[r²SCAN] CdBO2(OH) in P21/c, #14: nearest neighbours (H–O) = 1.01 Å, nearest neighbours (B–O) = 1.36 Å, nearest neighbours (Cd–O) = 2.28 Å
[r²SCAN] La2Cu2Al3 in C2/m, #12: nearest neighbours (Cu–Al) = 2.45 Å, nearest neighbours (La–Cu) = 3.11 Å
[r²SCAN] SrLaSn in P63/mmc, #194: nearest neighbours (La–Sn) = 3.29 Å, nearest neighbours (Sr–Sr) = 3.60 Å
[r²SCAN] ScSe in P-6m2, #187: nearest neighbours (Sc–Se) = 2.77 Å
[r²SCAN] MoNiB in P21/m, #11: nearest neighbours (Ni–B) = 2.10 Å, nearest neighbours (Mo–B) = 2.31 Å
[r²SCAN] Li2HfN2 in P-3m1, #164: nearest neighbours (Li–N) = 2.07 Å, nearest neighbours (Hf–N) = 2.23 Å
[r²SCAN] Na3Y3HfS8 in R-3m, #166: nearest neighbours (Hf–S) = 2.58 Å, nearest neighbours (Y–S) = 2.73 Å, nearest neighbours (Na–S) = 2.89 Å
[r2SCAN+U] Bi2CuO4 in I4/mmm, #139: nearest neighbours (Cu–O) = 1.97 Å, nearest neighbours (Bi–O) = 2.34 Å